the gas-phase dissociative electron attachment e⁻ + SiH2BrI → SiHBrI + H⁻
functional: CCSD(T)//ωB97X-D3(BJ)
remark: not checked against measurements
thermochemical threshold energy at 0 K: 3.03 eV